Simulation summary

La4O4S3 [Amm2] / r2SCAN (remark: signs depend on the cell's orientation) / ions' part of the Pockels coefficient (r13) 1.53 pm/V / ions' part of the Pockels coefficient (r33) 1.11 pm/V / ions' part of the Pockels coefficient (r51) -0.10 pm/V / ions' part of the Pockels coefficient (r23) -0.24 pm/V / ions' part of the Pockels coefficient (r42) -0.06 pm/V
tetragonal BaSm2PtO5 [P4/mbm, #127] / r2SCAN / nearest neighbours (Pt–O) 2.01 Å / nearest neighbours (Sm–O) 2.28 Å / nearest neighbours (Ba–O) 2.96 Å
monoclinic SrAu2GeSe2S2 [C2, #5] / r2SCAN and r2SCAN+rVV10 (remark: signs depend on the cell's orientation) / ions' part of the Pockels coefficient (r61) 1.20 pm/V / ions' part of the Pockels coefficient (r43) -1.29 pm/V / ions' part of the Pockels coefficient (r12) 0.22 pm/V / ions' part of the Pockels coefficient (r41) 1.39 pm/V / ions' part of the Pockels coefficient (r63) -1.29 pm/V / ions' part of the Pockels coefficient (r32) -0.19 pm/V
3R-GaSe / r2SCAN+rVV10 / mean phonon frequency (Ga) 173 cm-1 / mean phonon frequency (Se) 155 cm-1